1. clean (0001) surface of cobalt in comparison with amorphous SiO2 bearing 4.1 OH per square nanometer, initial uptake of tetrakis(dimethylamido)zirconium with no inhibitor, at 10 Pa precursor: transition-state theory on r²SCAN+rVV10 (no better than guessing on published processes) (remark: this method missed its lab check on sticking probabilities; first steps on ideal surfaces, not a film's selectivity; one patch of a glass that a learned potential made; the slab has a lower form; this approach missed its lab check on selectivity; uptake on Co(0001) may be too high; uptake on SiO2 may be too high) log10 of the uptake rate ratio of Co(0001) to SiO2 at 150 °C 0.0, log10 of the uptake rate ratio of Co(0001) to SiO2 at 250 °C 0.0, log10 of the uptake rate ratio of Co(0001) to SiO2 at 350 °C 0.0